Simulation summary

compound & system & theory & remark & result \\
\hline
Ru(0001), with a full layer of H in fcc hollows & surface Ru atom (bonded to 3 H and 9 Ru, and to Si of the adsorbate; 0.1 Å above the adsorbate-free surface's top heavy atom) beside intact adsorbed SiH3(NMe2), coverage 0.99 per nm² & RPBE ΔSCF on r2SCAN+rVV10 geometries & its lab check passed, but had no case like this & Ru 3d5/2 binding energy (referenced to the Fermi level, calibrated to one measured line) 279.78 eV; Ru 3d5/2 binding energy shift relative to the substrate peak -0.21 eV \\
wurtzite CdSe (P63mc) with Al on 6.25% of the Cd sites (1.1×10²¹ cm⁻³) & periodic array of neutral dopants, at the undoped r2SCAN+rVV10 lattice, no spin-orbit coupling & TASK on r2SCAN geometries & not checked against measurements & Fermi level referenced to the CBM in the charged, jellium-compensated undoped cell with as many conduction electrons 1.375 eV \\
[Ta(C6H5O7)(OH)3]⁻ = [TaO(C6H5O7)(OH)2]²⁻ + H⁺ (aqueous) & ligand, in any protonation state: citrate & PBE0-D3(BJ)/SMD//B3LYP-D4 with 12 explicit outer waters & the same calculation in ωB97M-V/SMD missed its lab check; the method's mean absolute error on like measurements is 2.2 log units & dissociation constant (pKa, 25 °C) 5.8 \\
O-deficient site (V_O) with added H close to the a-Al2O3/a-SiO2 interface & 2.6 Å into the a-Al2O3 from interface 1 & TASK & one site in one model; the passivant doesn't stay bonded at the defect; includes a wider rearrangement of the stack; its depth differs with its charge; the same calculation in HSE06 missed its lab check & thermodynamic transition level ε(+3/+1) relative to the valence band maximum of amorphous Al2O3 1.63 eV \\